Simulation summary

Compound	System	Method	Remark	E$_B$(O 1s) (adsorbate-free surface E$_{vac}$ = 0, calibrated to one experimental line) [eV]	Binding energy offset of the oxygen 1s photoemission peak from the substrate's own peak [eV]	O 1s XPS shift due to initial-state effects, measured from the substrate's own peak [eV]	ΔBE_final(O 1s) vs. substrate peak [eV]
hydroxyl-covered monoclinic HfO$_2$(001) with a bridging OH density of 7.6 × 10¹⁴ cm⁻²	surface O atom (bonded to 2 Hf, and to Mo of the adsorbate; 0.3 Å below the adsorbate-free surface's top heavy atom) beside intact adsorbed MoO2Cl2, coverage = 0.95/nm2	r²SCAN ΔSCF on r²SCAN+rVV10 geometries	its lab check passed, but had no case like this	535.98	0.67	0.70	-0.03